Simulation summary

crystal; system; theory; remark; relative energy with respect to the ferroelectric Pca2_1 film [meV per formula unit]
P21/c phase of Hf₀.₅Zr₀.₅O₂; coherent with the (011) plane of the polar phase at +2% biaxial strain, in its own most stable orientation, one SQS supercell (Hf₁₆Zr₁₆O₆₄); DFT-PBEsol; not checked against measurements; 17.0
polar orthorhombic ZrO₂ (No. 29) with 3.12% of the anions replaced by N and 1.56% of the O sites vacant to balance charge; Zr₃₂O₆₁N₂ cell, energetically most favorable orientation of this phase when held to the polar phase's (001) plane at -2% equibiaxial strain; DFT-PBEsol; not checked against measurements; -25.1
monoclinic (P21/c) Hf0.5Zr0.5O2 with Zn on 3.12% of the cation sites and compensating vacancies on 1.56% of the O sites; clamped to the polar phase's (111) plane at -2% biaxial strain, in its own lowest orientation, one quasi-random Zr16Hf15ZnO63 cell; r2SCAN+rVV10; "not checked against measurements; the monoclinic phase is strongly distorted"; 10.5
titanium-doped ZrO₂ in the polar Pca2_1 phase, Ti on 12.5% of cation sites; coherent with the (001) plane of the polar phase at 0% biaxial strain, in its own most stable orientation, one SQS supercell (Zr₂₈Ti₄O₆₄); DFT-r2SCAN; not checked against measurements; 0.0
polar orthorhombic (Pca21) Hf0.5Zr0.5O2 with Ba on 3.12% of the cation sites and compensating vacancies on 1.56% of the O sites; clamped to the polar phase's (001) plane at +1% biaxial strain, in its own lowest orientation, one quasi-random Zr16Hf15BaO63 cell; DFT-r2SCAN; not checked against measurements; -5.4
HfO₂ in the orthorhombic Pbcn structure with 6.25% Al and 6.25% Ta substitution on the cation sublattice; coherent with the (001) plane of the polar phase at 0% biaxial strain, in its own most stable orientation, one SQS supercell (Hf₂₈Al₂Ta₂O₆₄); DFT-r2SCAN; not checked against measurements; 18.4
vacancy-compensated Ba-doped Pca2₁ HfO₂, Ba on 6.25% of cation sites and vacancies on 3.12% of O sites; coherent with the (001) plane of the polar phase at 0% biaxial strain, in its own most stable orientation, one SQS supercell (Hf₃₀Ba₂O₆₂); r2SCAN+rVV10; not checked against measurements; 0.0
antipolar Pbca phase of Hf₀.₅Zr₀.₅O₂ with Sr substituted on 6.25% of the cation sites and 3.12% of the O sites vacant for charge compensation; coherent with the (001) plane of the polar phase at +2% biaxial strain, in its own most stable orientation, one SQS supercell (Hf₁₅Zr₁₅Sr₂O₆₂); DFT-r2SCAN; not checked against measurements; -32.2
vacancy-compensated Sc-doped Pca2₁ HfO₂, Sc on 6.25% of cation sites and vacancies on 1.56% of O sites; coherent with the (001) plane of the polar phase at +2% biaxial strain, in its own most stable orientation, one SQS supercell (Hf₃₀Sc₂O₆₃); DFT-r2SCAN; not checked against measurements; -15.5
tetragonal (P42/nmc) HfO2 with N on 3.12% of the anion sites and compensating vacancies on 1.56% of the O sites; clamped to the polar phase's (111) plane at -2% biaxial strain, in its own lowest orientation, Hf32O61N2 cell; DFT-r2SCAN; "the same calculation in r2SCAN+rVV10 missed its lab check; the tetragonal cell is distorted, and is tetragonal only on average"; 27.3
antipolar orthorhombic Pbca ZrO₂ with a tin cation fraction of 6.25%; coherent with the (111) plane of the polar phase at 0% biaxial strain, in its own most stable orientation, one SQS supercell (Zr₃₀Sn₂O₆₄); DFT (LDA); not checked against measurements; -11.9
HfO₂ in the polar orthorhombic phase (space group Pca2_1, No. 29) with uncompensated V_O on 3.12% of O sites; Hf₃₂O₆₂ cell, energetically most favorable orientation of this phase when held to the polar phase's (111) plane at +2% equibiaxial strain; HSE06 on r2SCAN+rVV10 geometries; not checked against measurements; 0.0